{"compound": "CaSb2RuO6", "space_group": "R3", "system": "[0001] axis strained uniaxially by -3%", "method": "PBEsol", "net magnetic moment [μB/atom]": 0.20}
{"compound": "K2NaUBr6", "space_group": "Fm-3m", "method": "r2SCAN", "net magnetic moment [μB/atom]": 0.30}
{"compound": "VPt2SSe5", "space_group": "P3m1", "system": "at the lattice parameters of TaPt2SSe5", "method": "rVV10+SOC", "net magnetic moment [μB/atom]": 0.13}
{"compound": "Co4AgRu5", "space_group": "P4/mmm", "system": "[100] axis strained uniaxially by +2%", "method": "vdW-DF-C09", "remark": "doubtful", "net magnetic moment [μB/atom]": 0.38}
{"compound": "AlB2-type CrB2", "space_group": "P6/mmm", "method": "PBEsol", "net magnetic moment [μB/atom]": 0.21}
{"compound": "TiCu2Al", "space_group": "P4/mmm", "method": "r2SCAN", "net magnetic moment [μB/atom]": 0.24}
{"compound": "Hf3VO8", "space_group": "R-3m", "method": "TASK", "net magnetic moment [μB/atom]": 0.08}
{"compound": "WCo3", "space_group": "P4/mmm", "method": "LDA", "net magnetic moment [μB/atom]": 0.81}
{"compound": "Ti2VS4Te2", "space_group": "P3m1", "method": "r2SCAN+D3(BJ)", "net magnetic moment [μB/atom]": 0.12}
{"compound": "Co2Pd2Fe", "space_group": "I4mm", "method": "AM05", "net magnetic moment [μB/atom]": 1.35}
{"compound": "Nb5CoZn4", "space_group": "P4/mmm", "method": "PBEsol", "remark": "doubtful", "net magnetic moment [μB/atom]": 0.03}
{"compound": "Ba3HfMn2O9", "space_group": "P-3m1", "method": "HSE06", "net magnetic moment [μB/atom]": 0.00}
{"compound": "Y2FeAu", "space_group": "P4/mmm", "system": "(001) in-plane biaxial strain of +1.5%, no out-of-plane cell relaxation", "method": "HSE06", "remark": "doubtful", "net magnetic moment [μB/atom]": 0.54}
{"compound": "Ba2RuPbS6", "space_group": "P4/mmm", "system": "at 2 gigapascals", "method": "r2SCAN", "net magnetic moment [μB/atom]": 0.31}
{"compound": "Pt6Mn5Al", "space_group": "C2/m", "method": "PBEsol", "remark": "not the ground state", "net magnetic moment [μB/atom]": 1.62}
{"compound": "MgErIr4", "space_group": "F-43m", "method": "SCAN+rVV10", "net magnetic moment [μB/atom]": 0.50}